covellite copper(II) sulfide (P6$_{3}$/mmc), Sb substitutional on Cu (3-fold site), with 16.7% antimony / GGA-PBEsol (remark: doubtful: the cell's symmetry or starting geometry may have kept it from a lower structure) / D(E) averaged from about 0.4 eV below to about 0.4 eV above E$_{F}$ 0.446 states/eV per atom
(001)-oriented LaCoAl$_{4}$ surface (Pmma), 13.8 Å thick film / DFT-LDA / D(E) averaged from about 0.2 eV below to about 0.2 eV above E$_{F}$ 0.437 states/eV per atom
(110)-oriented rock-salt strontium oxide surface, 7.2 Å thick film / HSE06@PBE / EA 1.16 eV [experiment: SrO (Fm-3m): electron affinity 1 eV]
SnSi$_{2}$C$_{3}$ (Cm), Ga substitutional on Si (site 1 of 4), 1 in every 8 substituted / GGA-PBE / lattice parameter along the a axis 17.15 Å / lattice constant b 3.269 Å / c-axis lattice parameter 5.677 Å / mean distance between the dopant and its 4 nearest neighbours 2.064 Å / atomic volume change ΔΩ/Ω$_{0}$ 1.419 %
(001)-oriented AuGa surface (Pnma), 9.7 Å thick film / PBE+D4 (remark: doubtful) / D(E) averaged from about 0.2 eV below to about 0.2 eV above E$_{F}$ 0.476 states/eV per atom
Hf2Ge (I4/mcm) / revPBE / D(E) averaged from about 0.4 eV below to about 0.4 eV above E$_{F}$ 0.419 states/eV per atom
(010)-oriented ordered NbAs$_{0.5}$P$_{0.5}$ surface (Imm2), 5.1 Å thick film / GGA-PBE / D(E) averaged from about 0.2 eV below to about 0.2 eV above E$_{F}$ 0.886 states/eV per atom
Hf3ZrS5Se3 (Pm), neutral S vacancy (site 4 of 5), 36-atom cell, from the pure elements / DFT-LDA (remark: doubtful: it includes the strain energy of another functional's geometry) / defect formation enthalpy ΔH$_{f}$ 3.77 eV